rev-vdW-DF2 run on the reaction Ru(CH3)Cp(CO)2* → Ru(cyclo[CCHCHCHCH])(CH3)(CO)2* + H* on Ru(0001) (remark: this method puts whole depositions too far uphill) finished: reaction energy (each species adsorbed separately) = -1.48 eV
r2SCAN+rVV10//rev-vdW-DF2 run on reaction Ni(iPr-amd)2* → Ni(CH3CH(CH3)NC(CH2)NCH(CH3)CH3)(iPr-amd)* + H* on Ni/Si-terminated NiSi(111), iPr-amd: N,N'-diisopropylacetamidinate (remark: the same calculation in rev-vdW-DF2 missed its lab check) finished: activation barrier from the adsorbed reactant = 1.20 eV, energy of the transition state relative to the gas-phase reactant = -2.68 eV
r2SCAN on r2SCAN+rVV10 geometries run on bare amorphous Al2O3, reacted HF (split into F (on Al) and H (on O)), coverage 0.90 per nm² (remark: one small patch, and a learned potential made the glass; other products may be lower) finished: shift of the vacuum level by the adsorbate (relative to the adsorbate-free surface) = 0.25 eV
DFT-r2SCAN run on amorphous InGaZnO4, O vacancy (charge +1; the missing O was bonded to 3 In; nearest metals In at 1.9 Å, In at 2.0 Å, In at 2.2 Å, Zn at 3.1 Å and In at 3.2 Å) (remark: not checked against measurements; a learned potential made the glass; it may ionize in a larger cell; this form is never the stable one in HSE06) finished: standard deviation of the whole ESR pattern from In, Ga and H hyperfine splittings = 296.6 mT, standard deviation of the whole ESR pattern from In, Ga and H hyperfine splittings (without the nucleus that adds most) = 48.2 mT, participation ratio of the spin (as a share of a cell of about 170 atoms) = 0.059
transition-state theory on RPBE with r2SCAN+rVV10's prefactor run on Cu/Cu(100), single adatom at a close-packed step with alternating Cu and Sn edge atoms (remark: the same calculation in r2SCAN+rVV10 missed its lab check on barriers; the adatom is metastable, as it's lower once it enters or rearranges the surface; the added element's arrangement is assumed; the prefactor is assumed, and may be tenfold off) finished: rate per path of descending the step by exchange (25 °C) = 1.8e+08 s⁻¹, rate per path of descending the step by exchange (100 °C) = 1.3e+09 s⁻¹, rate per path of descending the step by exchange (250 °C) = 1.3e+10 s⁻¹, rate per path of descending the step by exchange (400 °C) = 4.5e+10 s⁻¹
ωB97M-V//ωB97X-D3(BJ) run on gaseous Be(OH)2, name: dihydroxoberyllium finished: O 2p share of the orbital emptied by vertical ionization = 98 %, root-mean-square radius of the orbital emptied by vertical ionization = 1.7 Å
r2SCAN+rVV10 run on N adatom on clean TiN(100), θ = 0.86 nm⁻² (remark: a bond of the surface opens) finished: shortest bond from adsorbate N to surface Ti = 2.14 Å, shortest bond from adsorbate N to surface N = 1.40 Å
DFT-r2SCAN run on amorphous GaZnO_x (Ga/Zn = 5/1), O atom (bonded to 3 Ga at 1.83 to 1.93 Å), quenched structure 1, no defects (remark: such values missed their lab check; a learned potential made the glass) finished: quadrupole coupling C_Q of ¹⁷O = 6.92 MHz, field-gradient asymmetry η = 0.25
B2GP-PLYP-D3(BJ)//ωB97X-D3(BJ) run on gaseous SiHCl2, name: dichlorosilyl radical finished: adiabatic ionization energy = 7.76 eV, adiabatic electron affinity = 2.25 eV
detailed balance with unit sticking on rev-vdW-DF2 run on Al(N(CH₃)₂)3/Al₃Ti(110) (Al-terminated) (remark: this method missed its lab check on binding energies) finished: log10 of the desorption rate constant in s⁻¹ (200 °C) = -8.0, log10 of the desorption rate constant in s⁻¹ (300 °C) = -3.2, log10 of the desorption rate constant in s⁻¹ (400 °C) = 0.2
DFT-r2SCAN run on Ir [Fm-3m, cubic], substitutional Cd solute on the Ir site at a coherent (111) twin boundary finished: Bader charge of Cd (on the site nearest the fault plane) = 0.61 e, distance from Cd to its nearest atom (on the site nearest the fault plane) = 2.766 Å, Bader charge of Cd (far from the fault) = 0.62 e, distance from Cd to its nearest atom (far from the fault) = 2.761 Å, relaxation volume (far from the fault) = 3.9 Å³
CCSD(T)//ωB97X-D3(BJ) run on the gas-phase dissociative ionization e⁻ + OsMe2 → OsMe⁺ + CH3 + 2 e⁻ (remark: not checked against measurements) finished: thermochemical threshold energy at 0 K = 10.45 eV